Computed values

formula; symmetry; case; method; remark; CBM effective mass [m0]
monoclinic Ti2N2O; Cc, monoclinic; -3.6% biaxial strain parallel to (001); PBE; doubtful; 1.52
Mg2Hg3O5; Imm2; -; PBEsol; doubtful: the gap is so narrow that the bands may be inverted; 0.28
orthorhombic ZrAl2SrO6; Imm2, orthorhombic; +1.6% biaxial strain parallel to (001); PBE; -; 1.28
Sb2S3; -; 2D sheet; r2SCAN; -; 0.21
GaAlO3; Cm; +3% biaxial strain in the (100) plane; PBEsol; -; 0.30
K2Ag2SeTe; P4mm; -; WC; -; 0.12
monoclinic Al8In2P5Sb5; Cm, monoclinic; uniaxial strain ε = +1.5% along [010]; PBE+D3; -; 0.41
PbGeO2; -; sheet; WC; -; 0.70
trigonal Ti2ZrSr3O9; P-3m1, trigonal; under +1.5% shear between [11-20] and [0001]; PBEsol; -; 0.58
cubic MoLaCaTlO6; F-43m, cubic; -; AM05; -; 0.83
monoclinic ZnMg7O8; P2/m, monoclinic; under +2.4% shear between [100] and [010]; PBEsol; -; 0.34
MgCd3O4; P-43m; -; vdW-DF2; -; 0.13